Calculated properties

amorphous indium-zinc oxide (1:5 In:Zn), Zn atom (bonded to 4 O; 2.36 Å from the defect) at interstitial H (charge +1; as a hydroxyl; nearest metals Zn at 2.2 Å, Zn at 2.4 Å, Zn at 2.5 Å, Zn at 2.6 Å and Zn at 3.0 Å)
functional: HSE06 on r2SCAN geometries
remark: such values missed their lab check; a learned potential made the glass; includes a lasting rearrangement of the glass
quadrupole coupling C_Q of ⁶⁷Zn: 21.4 MHz

CO on the bare ruthenium (10$\bar{1}$0) surface, coverage 1.09 per nm², intact
functional: r2SCAN+rVV10 in VASP
remark: this method missed its lab check; may be in another magnetic state
adsorption energy (negative if bound): -2.09 eV

V-doped 4H-SiC (P6₃mc, 1.56% of Si sites substituted, 7.6×10²⁰ cm⁻³), periodic array of neutral dopants, site beside 4 C (quasi-cubic), at the undoped r2SCAN lattice, site symmetry m, no spin-orbit coupling
functional: LAK on r2SCAN geometries
remark: not checked against measurements; another form is close in energy, and other methods may prefer it
calculated mean energy of the third-lowest majority-spin impurity band in the gap (above the valence band edge): 2.88 eV
calculated bottom of the third-lowest majority-spin impurity band in the gap (above the valence band edge): 2.75 eV
calculated top of the third-lowest majority-spin impurity band in the gap (above the valence band edge): 2.97 eV
filling of the third-lowest majority-spin impurity band in the gap: 0.0 %
share on V of the third-lowest majority-spin impurity band in the gap: 58 %
share on V's neighbors of the third-lowest majority-spin impurity band in the gap: 10 %

α-cristobalite SiO2(101) with 4.9 single silanols per nm², O atom (in C2H6ClO3Si; bonded to 2 O) of the adsorbed product of the step O-SiMe2Cl* + O3 → O-SiMeCl(OOOMe)* (earlier: SiMe2Cl2 binds at O-H and loses Cl as HCl), coverage 0.61 per nm²
functional: r2SCAN on r2SCAN+rVV10 geometries
remark: the product may have lower forms
Bader charge of O (ground state): -0.07 e

NiSi$_{2}$ (Fm$\bar{3}$m), vacancy-assisted indium migration, on Si's site, paired with a vacancy of Si
functional: r²SCAN
remark: not checked against measurements
solute-vacancy binding energy (positive if they attract): 0.18 eV

non-crystalline Ga$_{2}$O$_{3}$, Ga atom (bonded to 4 O; 3.48 Å from the defect) at an O vacancy (charge +2; the missing O was bonded to 3 Ga; nearest metals Ga at 1.9 Å, Ga at 2.1 Å, Ga at 2.4 Å, Ga at 3.5 Å and Ga at 3.5 Å)
functional: r²SCAN
remark: not checked against measurements; a learned potential made the glass; without the cell's charged background, about 0.2 eV higher per unit of positive charge; with the core hole its sign may differ
initial-state Ga 1s binding-energy shift (relative to its element's mean in the defect-free film): -0.10 eV
initial-state Ga 1s binding-energy shift (relative to the same atom without the defect): 0.13 eV

SOCl2 adsorbed on Ir(111), with a quarter layer of O in fcc hollows (2×2), coverage 0.98 per nm², intact
functional: r2SCAN+rVV10
remark: not checked against measurements; at best metastable, as a reacted form is lower in r2SCAN+rVV10
adsorption energy (negative if bound): -1.41 eV

α-GaN, manganese incorporated on the gallium sublattice next to a vacancy on the nitrogen sublattice, net spin 5 μB at charge 0 and 4 μB at charge -1
functional: DD-r2SCAN
remark: such values missed their lab check
emission width at 0 K (hole capture at charge -1): 0.40 eV

Ba-doped tetragonal (P42/nmc) ZrO$_{2}$ with Ba on 6.25% of cation sites and compensating vacancies on 3.12% of O sites, clamped to the polar phase's (001) plane at 0% biaxial strain, in its own lowest orientation, one quasi-random Zr30Ba2O62 cell
functional: HSE06 on r2SCAN+rVV10 geometries
remark: the same calculation in r2SCAN+rVV10 missed its lab check; the tetragonal cell is distorted, and is tetragonal only on average
energy relative to the polar Pca21 film: 33.4 meV per formula unit

monoclinic HfO$_{2}$ (P2$_{1}$/c), barium incorporated on the hafnium sublattice next to titanium incorporated on the hafnium sublattice, charge -2, atom: O with 1 Ti at 1.76 Å, 1 Hf at 2.11 Å and 1 Ba at 2.43 Å, 1.8 Å from the defect
functional: HSE06 ΔSCF on r2SCAN geometries
remark: such values missed their lab check
core-level O 1s binding-energy shift (relative to the same site in the perfect crystal): -0.51 eV
core-level O 1s binding-energy shift (relative to the mean over O's sites in the perfect crystal): -0.77 eV

Si dangling bond (backed by one Ge, one O and one Si) with added O near the interface of HfO2/SiO2 on Si0.5Ge0.5(001) strained to Si, 0.6 Å into the Si0.5Ge0.5 from interface 1, the upper (001) face of Si0.5Ge0.5 against SiO2
functional: r²SCAN
remark: one site in one model; the site was built around H, so may be tight; a lower structure may be missing; the passivant also bonds to other atoms; not checked against measurements
passivation reaction energy (negative if exothermic) exchanging atoms with O2 molecules (Fermi level at mid-gap of Si0.5Ge0.5): -5.11 eV
passivation reaction energy (negative if exothermic) from H2O, releasing H2 (Fermi level at mid-gap of Si0.5Ge0.5): -2.63 eV

α-Al$_{2}$O$_{3}$, gallium incorporated on the aluminum sublattice next to magnesium incorporated on the aluminum sublattice, charge 0, spin 1/2, about C1 symmetry, nucleus: Al with 6 O at 1.83 to 2.01 Å, 1.84 Å from the atom with the most spin
functional: PBEsol on HSE06 geometries
quadrupole coupling eQVzz/h of ²⁷Al: 3.42 MHz
net spin on the atom (in its Voronoi cell): -0.004 electrons